DFT results

InGaAl4As4P2 in Cm, #8 | DFT-LDA | computed smallest direct gap 1.183 eV